Simulation summary

Formula	Space group	System	Functional	Remark	me* [m_e]
orthorhombic Pb8Se3S3Te2	F222, no. 22	-	mBJ	doubtful	0.21
orthorhombic Pb2Sn2Se3Te	Amm2, no. 38	-	HSE06	-	0.22
tetragonal Cs3ReO4	I-42m, no. 121	-	PBEsol	doubtful	0.91
ZnIn2Se2S2	Cmm2	-	HLE17	-	0.22
trigonal HfMo2O8	P-3m1, no. 164	-	r2SCAN+rVV10	-	0.91
tetragonal Ga3Al2N2P3	I-4m2, no. 119	-	r²SCAN	-	0.16
monoclinic LaLuO3	C2/m, no. 12	-	PBEsol+D3(BJ)	-	1.26
triclinic SrAs2Se3S	P1, no. 1	-	r²SCAN	-	0.31
monoclinic CaSb2F12	C2, no. 5	2D form, thickness 1 layer	rVV10	-	1.02
monoclinic Bi5SbS3Te6	Cm, no. 8	2D form, 2 monolayers	HSE06+D3(BJ)	-	0.15
tetragonal Al4PAs2Sb	I-42m, no. 121	-	r2SCAN+rVV10	-	0.26
rhombohedral BaLaNO	R3m, no. 160	-	vdW-DF	-	0.68